ωB97M-V//r2SCAN+rVV10 gives the ligand transfer F* + SiHCl(CH3)2 → Cl* + SiHF(CH3)2, which hands Cl to a top Zr atom (originally bonded to 6 F) on (100) face of β-ZrF4 (1.54 nm² cell) (remark: r2SCAN+rVV10 missed its lab check on barriers) an activation energy E_a, referenced to the adsorbed state of 0.90 eV, an energy of the transition state relative to the isolated reactants of -0.07 eV, a backward barrier from the adsorbed product state of 0.91 eV and a max_(i<j) (E_j − E_i) along the reaction path, including desorption of 0.90 eV.
rev-vdW-DF2 gives Ru(10-11) with an adsorbed PhEt layer (1.59 nm² cell, PhEt: ethylbenzene) a work function at a coverage of 0.6 per nm² of 4.45 eV, an adsorbate Bader charge, averaged over the adlayer, at 0.6 adsorbates/nm² of -0.49 e, a work function at a coverage of 1.3 per nm² of 3.95 eV, an adsorbate Bader charge, averaged over the adlayer, at 1.3 adsorbates/nm² of -0.49 e, a work function at a coverage of 1.9 per nm² of 3.63 eV and an adsorbate Bader charge, averaged over the adlayer, at 1.9 adsorbates/nm² of -0.55 e.